Calculated properties

At the r2SCAN meta-GGA level, lanthana (Cmc2<sub>1</sub>, orthorhombic) shows a ρ of 6.51 g/cc, a formation energy ΔE<sub>cp</sub> relative to the most competing phases of 26 meV atom⁻¹ and a cohesive energy (E<sub>coh</sub>) of 6.93 eV/atom. As measured, La2O3 (P-3m1) has a density of 6500 kg/m³ and a cohesive energy of 7.04 eV per atom.